{"compound": "pristine AlN (10-10) facet", "system": "surface Al atom (bonded to 3 N, and to O of the adsorbate; 0.1 Å below the adsorbate-free surface's top heavy atom) beside intact adsorbed iPrOH, surface coverage 1.08 nm⁻²", "method": "PBEsol ΔSCF on r2SCAN+rVV10 geometries", "remark": "its lab check passed, but had no case like this; its calibration, in a metal, may not carry over; at best metastable, as a reacted form is lower", "Al 2p3/2 core-electron binding energy (CEBE) from the adsorbate-free substrate's vacuum level on a scale anchored to one measured line [eV]": 78.04}
{"compound": "reaction RhCp(CO)2* → Rh(CO)2* + (Cp)* on Rh(111) precovered with 1.9 (Cp) per nm²", "system": "supercell area of 1.57 nm²", "method": "RPBE//rev-vdW-DF2", "remark": "DFT didn't follow the whole path; the clean surface's value is doubtful; it binds differently on the clean surface", "transition-state energy relative to that on the clean surface, both referenced to the gas phase [eV]": 1.72}
{"compound": "three-coordinated Si defect (2 × Si, 1 × O neighbors) near the interface of Si(001) with a SiO2/HfO2 stack, SiO2 next to the Si", "system": "0.6 Å into the Si from interface 1, the upper (001) face of Si against SiO2, total charge 0, reaction: Si-H + HCl → Si-Cl + H2", "method": "r2SCAN + harmonic transition-state theory", "remark": "one path at one site in one model; the products have a lower arrangement; only H's modes are counted, with one too many at the saddle; no tunnelling; not checked against measurements", "KIE (k_H/k_D) of the reverse reaction at 125 °C": 0.9, "KIE (k_H/k_D) of the reverse reaction at 400 °C": 1.1}
{"compound": "Si", "space_group": "Fd-3m", "system": "interstitial H at the coherent twin boundary on (111), charge +1", "method": "r2SCAN (VASP)", "Bader charge of H at the lowest-energy site in the fault [e]": -0.7, "distance from H to its nearest Si neighbour at the most energetically favourable site in the fault [Å]": 1.591, "net atomic charge of H from Bader analysis, far from the fault [e]": -0.7, "shortest nearest-neighbour distance d(H–Si) at a site remote from the fault [Å]": 1.586}
{"compound": "α-cristobalite SiO2(101) surface with 4.9 single silanols/nm²", "system": "etch step (*O)SiF3 + H2O(g) → *OH + SiF3(OH)(g) (H2O breaking the last Si-O back bond), cell area 1.63 nm²", "method": "HSE06-D3(BJ)//r2SCAN+rVV10", "remark": "r2SCAN+rVV10 missed its lab check on barriers", "activation energy from the adsorbed state [eV]": 1.30, "transition-state energy relative to the separated reactants [eV]": 0.76, "backward barrier from the surface-bound products [eV]": 1.07}
{"compound": "gas-phase dissociative electron attachment e⁻ + Hf(EtCp)(NMe2) → Hf(EtCp)⁻ + NMe2", "method": "ωB97M-V//ωB97X-D3(BJ)", "remark": "not checked against measurements; spin-contaminated; a ground state's spin is unsure", "thermochemical reaction threshold ΔE(0 K) [eV]": 3.64}
{"compound": "elementary step Si2H6_ad → 2 SiH3_ad on Mo(110) with a F precoverage of 7.1 × 10¹⁴ atoms/cm²", "system": "supercell area of 1.12 nm²", "method": "harmonic transition-state theory on RPBE//rev-vdW-DF2", "remark": "the layer rearranges into a higher form than its reference, and a lower one may exist; an adsorbate has partly split; an adsorbed state may be short-lived; it may split as it lands; further bonds break past the saddle", "base-10 logarithm of the forward reaction rate constant in s⁻¹ at 200 °C": 9.9, "base-10 logarithm of the forward reaction rate constant in s⁻¹ at 300 °C": 10.4, "base-10 logarithm of the forward reaction rate constant in s⁻¹ at 400 °C": 10.8}
{"compound": "dissociative (e,2e) reaction of gas-phase RhO yielding Rh⁺ and atomic O", "method": "CCSD(T)//ωB97X-D3(BJ)", "remark": "not checked against measurements; a large triples correction; an atom's spin-orbit lowering may be too small", "thermochemical reaction threshold ΔE(0 K) [eV]": 11.55}